Calculated properties

compound, system, functional, workfunction [eV]
(110) L10 NiCu surface, t_film = 14.2 Å, GGA-PBE, 4.8